{"formula": "the gas-phase dissociative electron attachment e⁻ + CHF2CH2 → CHF2CH + H⁻", "case": "parent molecule: 2,2-difluoroethyl radical", "xc": "B2GP-PLYP-D3(BJ)//ωB97X-D3(BJ)", "remark": "not checked against measurements", "thermochemical threshold at 0 K [eV]": 4.18}
{"formula": "CdS", "sg": "P63mc", "case": "I2 stacking fault on (0001), under 3% compressive strain along the plane's normal, counting the work against that constant stress", "xc": "DFT-r2SCAN", "dilatation normal to the fault plane [Å]": 0.013, "change in electron potential energy across the fault in the direction of the cation face [eV]": -0.110}
{"formula": "breakup of surface-bound CH3CH into an adsorbed CH2CH fragment and one hydrogen adatom on the scandium/silicon-terminated (010) face of ScSi (c the shortest axis, b the longest)", "xc": "rev-vdW-DF2", "remark": "not checked against measurements", "ΔE of reaction with adsorbates at infinite separation [eV]": -0.37}
{"formula": "double-layer WSSe with AbA BcB stacking order and Se-terminated outer surfaces (planes Se, W, S, S, W, Se)", "case": "notation starts at the bottom, capitals mark anions, charge added by symmetric dual gating, carriers thermalized at 300 K, structure kept fixed", "xc": "rev-vdW-DF2", "remark": "not checked against measurements; rough if the carriers fill a light pocket", "EF − E_VBM at a hole doping of 3×10¹³ cm⁻² [meV]": -89, "EF − E_VBM at a hole doping of 1×10¹³ cm⁻² [meV]": -19, "EF − E_VBM at a hole doping of 0.3×10¹³ cm⁻² [meV]": 23, "Fermi level relative to the conduction band minimum at an electron density of 0.3×10¹³ cm⁻² [meV]": -80, "Fermi level relative to the conduction band minimum at an electron density of 1×10¹³ cm⁻² [meV]": -47, "Fermi level relative to the conduction band minimum at an electron density of 3×10¹³ cm⁻² [meV]": -13}
{"formula": "clean Ru(0001)", "case": "reaction Ru(tmm)(CO)3 → Ru(tmm)(CO)2* + CO* (Ru(tmm)(CO)3 = tricarbonyl(trimethylenemethane)ruthenium) at a full inhibitor layer of butylphosphonic acid (bound by BuPO3H2 → PC4H10O3* + ½ H2; 5.7 per nm²), supercell area 1.57 nm², p_gas = 10 Pa", "xc": "transition-state theory on rev-vdW-DF2//r²SCAN+rVV10", "remark": "not checked against measurements; a structure isn't fully relaxed; a surface atom is drawn up, over an unknown barrier; from a constrained structure, not a true saddle; other bonds change too; the final products' energy is unknown; the reference layer relaxed to a lower form; with estimated vibrations", "log10 of the net rate per site in s⁻¹ at 150 °C, for this reaction in the absence of competing ones": -67.0, "log10 of the net rate per site in s⁻¹ at 250 °C, for this reaction in the absence of competing ones": -54.4, "log10 of the net rate per site in s⁻¹ at 350 °C, for this reaction in the absence of competing ones": -45.9}
{"formula": "amorphous Si3N4 with 4.3 NH2 and 4.3 NH per 100 Å² of surface", "case": "RuO4 adsorbed on a full inhibitor layer of 1,2,4-triazole (bound by triazole + NH2* → C2H2N3* + NH3; 3.4 per nm²), simulation cell cross-section 1.16 nm²", "xc": "HSE06-D3(BJ)//r²SCAN+rVV10", "remark": "not checked against measurements; one patch of a glass that a learned potential made; the slab has a lower form", "molecular adsorption energy, E(surface + molecule) − E(surface) − E(molecule) [eV]": -0.64}
{"formula": "unsupported 6-cation-layer Hf0.5Zr0.5O2 (001) slab cleaved from the tetragonal P42/nmc phase", "case": "indexed using lattice parameters 3.6, 3.6 and 5.2 Å, alternating planes of hafnium and zirconium, uptake of 2 NH3 per 26 Å² cell on each face", "xc": "r²SCAN+rVV10", "remark": "the same calculation in HSE06 missed its lab check; it may have no barrier to the lower form; sensitive to the arrangement of H; only metastable; the k-mesh can miss a band edge", "mean bulk-based ionization potential (IP) of the top and bottom surfaces [eV]": 4.68}
{"formula": "[Mn(C2H3N3)(H2O)5]²⁺ complex in water", "case": "octahedral, sextet, ligand bound by 1 ring N, protonated at ring N; ligand, in any protonation state: 1,2,4-triazole", "xc": "ωB97M-V/SMD//B3LYP-D4 with no outer waters", "Mn IAO atomic charge [e]": 1.46, "intrinsic atomic orbital charge on the 1,2,4-triazole ligand [e]": 0.17, "mean q_IAO per H₂O ligand [e]": 0.07, "intrinsic atomic orbital (IAO) charge of the most positive hydrogen [e]": 0.435, "spin population on Mn": 4.81}